Calculations on La3SiSb (Pnma) with r2SCAN+rVV10 yield a theoretical band gap of 0.00 eV.